Computed values

cubic C (carbon) [Fd-3m], v_{C}–v_{C}, charge -1, spin 1/2, about Cs symmetry, nucleus: C with 4 C at 1.54 to 1.55 Å, 2.46 Å from the atom with the most spin, mean of 2 alike by DD-PBE0 on HSE06 geometries (remark: may be spin-contaminated) -> ¹³C isotropic hyperfine parameter a_iso 25.8 MHz, ¹³C anisotropic hyperfine parameter b (A∥ = a + 2b) 3.35 MHz, local spin population from Voronoi analysis 0.026 electrons
3C-silicon carbide, B_{Si}–Al_{Si}, 3C polytype, charge -1, spin 1/2, about Cs symmetry, nucleus: C with 1 B at 1.86 Å and 3 Si at 1.88 to 1.89 Å, 2.74 Å from the atom with the most spin by HSE06 -> ¹³C isotropic hyperfine parameter a_iso 56.5 MHz, ¹³C anisotropic hyperfine parameter b (A∥ = a + 2b) 15.1 MHz, local spin population from Voronoi analysis 0.151 electrons, spin-up minus spin-down s occupation in the atom's PAW sphere 0.011 electrons, integrated p spin density inside the atomic PAW sphere 0.086 electrons